Calculated properties

Crystal	Symmetry	System	Theory	Largest lasting moment of a d shell in the paramagnet [μB]	Largest instantaneous moment of a d shell [μB]	Mass enhancement of the quasiparticles
monoclinic Re1 Se3 Te1 V1	Pm	(001) biaxial strain, ε = -3%	PBEsol+DMFT	0.095	1.782	1.090